Computed values

compound, symmetry, system, theory, remark, result
Ga3PAs2, Imm2, +3.38% [010]/[100] shear strain, GFN1-xTB (tight binding), -, energy relative to the unstrained cell 1.860 meV/atom; shear stress 0.763 GPa
CrWGe2Si2, Amm2, "(001) biaxial strain, ε = +2%", r²SCAN+SOC, -, "energy relative to the unstrained cell 14.07 meV/atom; mean in-plane stress, positive in tension 8.013 GPa"
SnTiSr2O6, Fm-3m, "(001) biaxial strain, ε = +1%", DFT-PBEsol, -, "energy relative to the unstrained cell 2.516 meV/atom; mean in-plane stress, positive in tension 3.423 GPa"
Zr2Se3S, -, "sheet, -1.5% biaxial strain in its plane", MACE-MPA-0 (machine-learned potential), -, "energy relative to the unstrained cell 4.483 meV/atom; mean in-plane stress, positive in tension -1.188 N/m"
Zn3S2Te, I-4m2, "(001) plane strained biaxially by -4.5%, remaining dimensions unchanged", SevenNet-0 (machine-learned potential), -, "energy relative to the unstrained cell 42.95 meV/atom; mean in-plane stress, positive in tension -7.161 GPa"
Sn3GeSi2N8, Pm, "(001) biaxial strain, ε = -1.2%", PET-MAD-S 1.6 (machine-learned potential), -, "energy relative to the unstrained cell 2.250 meV/atom; mean in-plane stress, positive in tension -2.269 GPa"
PbSn3Ge4Si4, Cm, -1% uniaxial strain parallel to [010], GFN1-xTB (tight binding), -, "energy relative to the unstrained cell 0.571 meV/atom; uniaxial stress, positive in tension -0.709 GPa"
FeAs4, C2/c, "(100) biaxial strain, ε = +1.5%", DFT-PBEsol, -, "energy relative to the unstrained cell 5.483 meV/atom; mean in-plane stress, positive in tension 3.255 GPa"
Zr4CAs4, I4/mmm, +1.5% biaxial strain in the (001) plane, PET-MAD-S 1.6 (machine-learned potential), -, "energy relative to the unstrained cell 5.337 meV/atom; mean in-plane stress, positive in tension 2.197 GPa"
Nb4C3Si, P63/mmc, -3% uniaxial strain along [0001], SevenNet-0 (machine-learned potential), -, "energy relative to the unstrained cell 6.653 meV/atom; uniaxial stress, positive in tension -5.823 GPa"
W3MoSe5Te3, Pm, +5.4% shear strain between [010] and [001], MACE-MPA-0+D3(BJ) (machine-learned potential), -, energy relative to the unstrained cell 3.052 meV/atom; shear stress 0.732 GPa
GeBiSbTe4, R3m, "(0001) biaxial strain, ε = -2%", rev-vdW-DF2, -, "energy relative to the unstrained cell 5.679 meV/atom; mean in-plane stress, positive in tension -1.432 GPa"
ZrHf3O8, Amm2, "(010) plane strained biaxially by +1.5%, remaining dimensions unchanged", DFT-PBEsol, doubtful, energy relative to the unstrained cell 5.698 meV/atom
molybdenum diselenide, -, "two-dimensional (2D) nanosheet, biaxial in-plane strain ε = -1%", Stillinger-Weber (force field), -, "energy relative to the unstrained cell 2.718 meV/atom; mean in-plane stress, positive in tension -1.410 N/m"
SnGeO4, Cmmm, +2.25% shear strain between [100] and [001], DFT-PBEsol, -, energy relative to the unstrained cell 2.493 meV/atom; shear stress 3.289 GPa
MoWS4, P-6m2, "(0001) biaxial strain, ε = -2.4%", MACE-MPA-0+D3(BJ) (machine-learned potential), -, "energy relative to the unstrained cell 24.12 meV/atom; mean in-plane stress, positive in tension -9.582 GPa"
Ga2AlSb3, Pm, +1% uniaxial strain along [001], DFT-PBEsol, -, "energy relative to the unstrained cell 0.709 meV/atom; uniaxial stress, positive in tension 0.881 GPa"
PdAgCo2, P-6m2, +1.6% uniaxial strain parallel to [1-100], EAM (force field), -, "energy relative to the unstrained cell 1.633 meV/atom; uniaxial stress, positive in tension 2.380 GPa"
Sn2Cu5Ag, Pm, "(010) biaxial strain, ε = -1%", PET-MAD-S 1.6 (machine-learned potential), -, "energy relative to the unstrained cell 1.347 meV/atom; mean in-plane stress, positive in tension -1.419 GPa"
Co2PdNi2, R-3m, -1% biaxial strain in the (0001) plane, SevenNet-l3i5 (machine-learned potential), -, "energy relative to the unstrained cell 3.062 meV/atom; mean in-plane stress, positive in tension -4.272 GPa"
barium titanium oxide, Amm2, "(010) plane strained biaxially by -4.5%, remaining dimensions unchanged", rigid-ion Morse (force field), doubtful, "energy relative to the unstrained cell 73.53 meV/atom; mean in-plane stress, positive in tension -22.85 GPa"
WNbO4, Cmmm, -1.6% uniaxial strain parallel to [100], DFT-PBE, -, "energy relative to the unstrained cell 5.301 meV/atom; uniaxial stress, positive in tension -9.044 GPa"
PdNiSi2, P21, "(100) biaxial strain, ε = +4.5%", DFT (r2SCAN), doubtful, "energy relative to the unstrained cell 10.98 meV/atom; mean in-plane stress, positive in tension 0.834 GPa"
Ni6Pd2GeSi7, Pm, "under uniaxial strain of -2.25% in the [010] direction, other dimensions fixed", MACE-MPA-0 (machine-learned potential), -, "energy relative to the unstrained cell 3.531 meV/atom; uniaxial stress, positive in tension -3.998 GPa"